Calculated properties

## In2Ga5N4As3 [Cm]
AM05 results
density of states within about 0.4 eV of the Fermi energy: 0.075 states/eV per atom

## Au3Zn2 [C2/m]
LDA (VWN) results
density of states within about 0.4 eV of the Fermi energy: 0.247 states/eV per atom

## Pd4Ag3Au [R-3m]
HISS results
density of states within about 0.4 eV of the Fermi energy: 0.310 states/eV per atom
ΔH_mix relative to PdAg (R-3m) and PdAu (R-3m): -12.55 meV atom⁻¹

## Pd3Al [Immm]
AM05 results
density of states within about 0.4 eV of the Fermi energy: 0.598 states/eV per atom